Within r2SCAN + T-matrix and Boltzmann transport, Hf_C in 4H-silicon carbide (4H structure, Hf relaxed to an interstitial-like position next to the vacant hexagonal carbon site, defect charge +2, 1×10²⁰ defects per cm³, excluding scattering by free carriers) (remark: this method missed its lab check on dopants that give free carriers) is found to have a mean phonon-defect scattering rate from the mass change alone (2 THz) of 3.9 ns⁻¹, a mean phonon-defect scattering rate from the mass change alone (3 THz) of 46 ns⁻¹, a mean phonon-defect scattering rate from the mass change alone (4 THz) of 630 ns⁻¹, a mean phonon-defect scattering rate from the mass change alone (6 THz) of 140 ns⁻¹, a mean phonon-defect scattering rate from the mass change alone (8 THz) of 64 ns⁻¹ and a mean phonon-defect scattering rate from the mass change alone (12 THz) of 79 ns⁻¹. Within PBEsol (partly with r2SCAN force constants) + T-matrix and Boltzmann transport, Ce_C in carbon in No. 227 (neutral charge state, defect density 1×10²⁰ cm⁻³) (remark: the same calculation in r2SCAN missed its lab check; from a small supercell, whose images affect the defect strongly) is found to have a mean phonon-defect scattering rate from the mass change alone (4 THz) of 11 ns⁻¹, a mean phonon-defect scattering rate from the mass change alone (6 THz) of 390 ns⁻¹, a mean phonon-defect scattering rate from the mass change alone (8 THz) of 490 ns⁻¹, a mean phonon-defect scattering rate from the mass change alone (12 THz) of 85 ns⁻¹, a mean phonon-defect scattering rate from the mass change alone (16 THz) of 57 ns⁻¹ and a mean phonon-defect scattering rate from the mass change alone (24 THz) of 80 ns⁻¹. C_Sb in zinc-blende gallium antimonide in No. 216 (1E20 defects/cc, defect charge -1, free-carrier scattering off) was studied in r2SCAN + T-matrix and Boltzmann transport (remark: this method missed its lab check on dopants that give free carriers), where its mean phonon-defect scattering rate from the mass change alone (0.5 THz) equals 0.043 ns⁻¹, its mean phonon-defect scattering rate from the mass change alone (1 THz) equals 0.73 ns⁻¹, its mean phonon-defect scattering rate from the mass change alone (1.5 THz) equals 6.4 ns⁻¹, its mean phonon-defect scattering rate from the mass change alone (2 THz) equals 30 ns⁻¹ and its mean phonon-defect scattering rate from the mass change alone (3 THz) equals 22 ns⁻¹. Within HSE06 (partly with r2SCAN force constants) + T-matrix and Boltzmann transport, P_B in zinc-blende boron nitride (charge state +1, 1 unpaired electron, free-carrier scattering neglected, defect concentration 1 × 10²⁰ cm⁻³) (remark: the same calculation in r2SCAN missed its lab check on dopants that give free carriers; leaves out scattering by the defect's spin or reorientation) is found to have a mean phonon-defect scattering rate from the mass change alone (3 THz) of 0.059 ns⁻¹, a mean phonon-defect scattering rate from the mass change alone (4 THz) of 0.20 ns⁻¹, a mean phonon-defect scattering rate from the mass change alone (6 THz) of 1.3 ns⁻¹, a mean phonon-defect scattering rate from the mass change alone (8 THz) of 6.3 ns⁻¹, a mean phonon-defect scattering rate from the mass change alone (12 THz) of 100 ns⁻¹ and a mean phonon-defect scattering rate from the mass change alone (16 THz) of 85 ns⁻¹. Al_Zn in wurtzite zinc oxide in No. 186 (1E20 defects/cc, defect charge +1, free-carrier scattering off) was studied in r2SCAN + T-matrix and Boltzmann transport (remark: this method missed its lab check on dopants that give free carriers; the longest shear waves are probably too slow), where its mean phonon-defect scattering rate from the mass change alone (0.5 THz) equals 0.0042 ns⁻¹ and its mean phonon-defect scattering rate from the mass change alone (1 THz) equals 0.060 ns⁻¹. Fe_Ga in β-gallium(III) oxide in No. 12 (octahedral Ga site, charge +2, 3 unpaired electrons, no free-carrier scattering, 1e20 defects/cm³) was studied in HSE06 (partly with r2SCAN force constants) + T-matrix and Boltzmann transport (remark: the same calculation in r2SCAN missed its lab check on dopants that give free carriers; leaves out scattering by the defect's spin or reorientation; the change in the bonds probably reaches beyond the atoms calculated; the longest shear waves are probably too slow), where its mean phonon-defect scattering rate from the mass change alone (1 THz) equals 0.0031 ns⁻¹. Sc_Hf in baddeleyite-type hafnia (1E20 defects/cc, defect charge -1, free-carrier scattering off) was studied in PBEsol (partly with r2SCAN force constants) + T-matrix and Boltzmann transport (remark: the same calculation in r2SCAN missed its lab check on dopants that give free carriers; the host's anharmonic force constants fit less well than usual), where its mean phonon-defect scattering rate from the mass change alone (1.5 THz) equals 0.61 ns⁻¹, its mean phonon-defect scattering rate from the mass change alone (2 THz) equals 1.9 ns⁻¹, its mean phonon-defect scattering rate from the mass change alone (3 THz) equals 11 ns⁻¹, its mean phonon-defect scattering rate from the mass change alone (4 THz) equals 36 ns⁻¹, its mean phonon-defect scattering rate from the mass change alone (6 THz) equals 50 ns⁻¹ and its mean phonon-defect scattering rate from the mass change alone (8 THz) equals 28 ns⁻¹. As_O in corundum (aluminum oxide) (1E20 defects/cc, defect charge -1, free-carrier scattering off) was studied in HSE06 (partly with r2SCAN force constants) + T-matrix and Boltzmann transport (remark: the same calculation in r2SCAN missed its lab check on dopants that give free carriers), where its mean phonon-defect scattering rate from the mass change alone (2 THz) equals 0.41 ns⁻¹, its mean phonon-defect scattering rate from the mass change alone (3 THz) equals 2.8 ns⁻¹, its mean phonon-defect scattering rate from the mass change alone (4 THz) equals 15 ns⁻¹, its mean phonon-defect scattering rate from the mass change alone (6 THz) equals 130 ns⁻¹, its mean phonon-defect scattering rate from the mass change alone (8 THz) equals 67 ns⁻¹ and its mean phonon-defect scattering rate from the mass change alone (12 THz) equals 30 ns⁻¹. Cu_Al in B3 aluminum phosphide (1E20 defects/cc, defect charge -2, free-carrier scattering off) was studied in r2SCAN + T-matrix and Boltzmann transport (remark: this method missed its lab check on dopants that give free carriers), where its mean phonon-defect scattering rate from the mass change alone (1 THz) equals 0.067 ns⁻¹, its mean phonon-defect scattering rate from the mass change alone (1.5 THz) equals 0.42 ns⁻¹, its mean phonon-defect scattering rate from the mass change alone (2 THz) equals 1.9 ns⁻¹, its mean phonon-defect scattering rate from the mass change alone (3 THz) equals 34 ns⁻¹, its mean phonon-defect scattering rate from the mass change alone (4 THz) equals 61 ns⁻¹ and its mean phonon-defect scattering rate from the mass change alone (6 THz) equals 32 ns⁻¹. Ag on In's site in bixbyite In2O3 in Ia-3 (C2-symmetric In site, neutral, 1e20 defects/cm³) was studied in PBEsol (partly with r2SCAN force constants) + T-matrix and Boltzmann transport (remark: the same calculation in r2SCAN missed its lab check; the change in the bonds probably reaches beyond the atoms calculated), where its mean phonon-defect scattering rate from the mass change alone (0.5 THz) equals 6.3e-05 ns⁻¹, its mean phonon-defect scattering rate from the mass change alone (1 THz) equals 0.0010 ns⁻¹, its mean phonon-defect scattering rate from the mass change alone (1.5 THz) equals 0.0055 ns⁻¹, its mean phonon-defect scattering rate from the mass change alone (2 THz) equals 0.020 ns⁻¹, its mean phonon-defect scattering rate from the mass change alone (3 THz) equals 0.15 ns⁻¹ and its mean phonon-defect scattering rate from the mass change alone (4 THz) equals 0.46 ns⁻¹. Within HSE06 (partly with r2SCAN force constants) + T-matrix and Boltzmann transport, In_Si in beta-silicon nitride in No. 176 (defect charge -3, off-center In resembling an interstitial next to a vacancy, scattering by free carriers excluded, 1e20 defects per cm³) (remark: the same calculation in r2SCAN missed its lab check on dopants that give free carriers; this method makes the pure crystal's conductivity far too high) is found to have a mean phonon-defect scattering rate from the mass change alone (2 THz) of 1.6 ns⁻¹, a mean phonon-defect scattering rate from the mass change alone (3 THz) of 15 ns⁻¹, a mean phonon-defect scattering rate from the mass change alone (4 THz) of 59 ns⁻¹, a mean phonon-defect scattering rate from the mass change alone (6 THz) of 190 ns⁻¹, a mean phonon-defect scattering rate from the mass change alone (8 THz) of 90 ns⁻¹ and a mean phonon-defect scattering rate from the mass change alone (12 THz) of 65 ns⁻¹. Within HSE06 (partly with r2SCAN force constants) + T-matrix and Boltzmann transport, C on Si's site in diamond cubic Si in Fd-3m (neutral, 1e20 defects/cm³) (remark: the same calculation in r2SCAN missed its lab check) is found to have a mean phonon-defect scattering rate from the mass change alone (1 THz) of 0.0083 ns⁻¹, a mean phonon-defect scattering rate from the mass change alone (1.5 THz) of 0.043 ns⁻¹, a mean phonon-defect scattering rate from the mass change alone (2 THz) of 0.14 ns⁻¹, a mean phonon-defect scattering rate from the mass change alone (3 THz) of 0.94 ns⁻¹, a mean phonon-defect scattering rate from the mass change alone (4 THz) of 5.6 ns⁻¹ and a mean phonon-defect scattering rate from the mass change alone (6 THz) of 22 ns⁻¹. Ge on Zn's site in ZnInGaO4 in R3m (ordered model, charge +2, no free-carrier scattering, 1e20 defects/cm³) was studied in PBEsol (partly with r2SCAN force constants) + T-matrix and Boltzmann transport (remark: the same calculation in r2SCAN missed its lab check on dopants that give free carriers; the real, disordered material conducts heat much less well), where its mean phonon-defect scattering rate from the mass change alone (0.5 THz) equals 6.9e-05 ns⁻¹, its mean phonon-defect scattering rate from the mass change alone (1 THz) equals 0.0012 ns⁻¹, its mean phonon-defect scattering rate from the mass change alone (1.5 THz) equals 0.0071 ns⁻¹, its mean phonon-defect scattering rate from the mass change alone (2 THz) equals 0.036 ns⁻¹, its mean phonon-defect scattering rate from the mass change alone (3 THz) equals 0.69 ns⁻¹ and its mean phonon-defect scattering rate from the mass change alone (4 THz) equals 2.2 ns⁻¹. Within r2SCAN + T-matrix and Boltzmann transport, Sb on Ga's site in zinc-blende GaAs in F-43m (charge +1, 1 unpaired electron, no free-carrier scattering, 1e20 defects/cm³) (remark: this method missed its lab check on dopants that give free carriers; leaves out scattering by the defect's spin or reorientation) is found to have a mean phonon-defect scattering rate from the mass change alone (0.5 THz) of 0.0064 ns⁻¹, a mean phonon-defect scattering rate from the mass change alone (1 THz) of 0.14 ns⁻¹, a mean phonon-defect scattering rate from the mass change alone (1.5 THz) of 1.6 ns⁻¹, a mean phonon-defect scattering rate from the mass change alone (2 THz) of 16 ns⁻¹, a mean phonon-defect scattering rate from the mass change alone (3 THz) of 11 ns⁻¹ and a mean phonon-defect scattering rate from the mass change alone (4 THz) of 2.5 ns⁻¹. Within PBEsol (partly with r2SCAN force constants) + T-matrix and Boltzmann transport, Sn_In in ZB indium arsenide (1E20 defects/cc, defect charge +1, free-carrier scattering off) (remark: the same calculation in r2SCAN missed its lab check on dopants that give free carriers; the host's gap nearly or wholly closes in this functional) is found to have a mean phonon-defect scattering rate from the mass change alone (0.5 THz) of 9.3e-05 ns⁻¹, a mean phonon-defect scattering rate from the mass change alone (1 THz) of 0.0035 ns⁻¹, a mean phonon-defect scattering rate from the mass change alone (1.5 THz) of 0.077 ns⁻¹ and a mean phonon-defect scattering rate from the mass change alone (2 THz) of 0.059 ns⁻¹. Re_Al in w-aluminum nitride (q = +2, S = 2/2, without phonon–carrier scattering, n_def = 1×10²⁰ cm⁻³) was studied in r2SCAN + T-matrix and Boltzmann transport (remark: this method missed its lab check on dopants that give free carriers; leaves out scattering by the defect's spin or reorientation), where its mean phonon-defect scattering rate from the mass change alone (2 THz) equals 7.4 ns⁻¹, its mean phonon-defect scattering rate from the mass change alone (3 THz) equals 130 ns⁻¹, its mean phonon-defect scattering rate from the mass change alone (4 THz) equals 550 ns⁻¹, its mean phonon-defect scattering rate from the mass change alone (6 THz) equals 88 ns⁻¹, its mean phonon-defect scattering rate from the mass change alone (8 THz) equals 56 ns⁻¹ and its mean phonon-defect scattering rate from the mass change alone (12 THz) equals 76 ns⁻¹.